Computed values

Formula & Space group & Theory & Remark & Result \\
\hline
tetragonal Zn₂Ir₂NiCoTa₂ & P-4m2 & DFT (r2SCAN) & - & total DOS at the Fermi energy calculated with SOC 0.44 per eV per atom; atomisation energy per atom including spin-orbit effects 5.43 eV/atom \\
rhombohedral NbAgO₃ & R-3 & r²SCAN shifted to the HSE06 gap & - & direct absorption onset at α = 1 μm⁻¹ 4.04 eV; theoretical optical absorption onset relative to Eg 0.14 eV; direct absorption onset at α = 10 μm⁻¹ 4.33 eV; α_dir(589 nm) 0.00 per μm; ideal solar cell efficiency for a 0.5 μm thick absorber with direct absorption only 0.0 % \\
monoclinic Mn₂Sr₂BaSi₄O₁₄ & C2 & r²SCAN+U & - & size of the Sr NMR quadrupolar coupling CQ 43.3 MHz; highest Sr NQR frequency 7.11 MHz \\
orthorhombic Zn₉Cu₄Y₁₁ & Cmmm & DFT (r2SCAN) & - & heat of formation -0.32 eV/atom \\
orthorhombic Pt₃ZrSc₂ & Cmmm & DFT (r2SCAN) & - & ε2^inter(3 eV) 3.1; ε2^inter(5 eV) 18 \\
monoclinic Pt₆Co₂V & C2/m & DFT (r2SCAN) & - & DOS(EF) 0.76 per eV per atom \\
tetragonal TcTa₈ & I4/mmm & DFT (r2SCAN) & - & ε2^inter(3 eV) 19; ε2^inter(5 eV) 14 \\
hexagonal Ga₂Au₂ZrSc & P-6m2 & DFT (r2SCAN) & metallic, and in good metals electrons carry most of the heat & Pugh's ratio B/G 2.15; longitudinal sound velocity 4.41 km s⁻¹; shear-wave speed cs 2.36 km s⁻¹; vm 2.64 km s⁻¹; Debye temperature θD 297 K; minimum lattice thermal conductivity κ_min 0.73 W/m·K \\